Computed values

CaTeO4 in Pbcn / r2SCAN / maximum phonon frequency 803 cm⁻¹ / highest LO phonon frequency at Γ 803 cm⁻¹ / average phonon frequency 381 cm⁻¹ / θ$_{D}$ (from mean phonon frequency) 731 K / widest phononic band gap 36 cm⁻¹ / ZPE 70.9 meV/atom